tetragonal BaSrLa₂F₁₀ (space group I4/mmm) by r2SCAN meta-GGA (remark: doubtful: the cell and its end members may not have kept one structure) => energy of mixing from BaLaF5 and SrLaF5 in the P4/mmm structure 3.338 meV/atom